First-principles data

| Formula | Space group | Theory | Plasma frequency ωp [eV] | RMS Fermi velocity [×10⁵ m/s] | Figure of merit ρ0λ [×10⁻¹⁶ Ω m²] | ħω_p,min [eV] | Highest plasma frequency ωp in any direction [eV] | Resistivity–mean free path product along the best axis [×10⁻¹⁶ Ω m²] |
|---|---|---|---|---|---|---|---|---|
| AsHfSb | #129 | DFT-r2SCAN | 4.83 | 6.86 | 15.8 | 2.56 | 5.63 | 11.9 |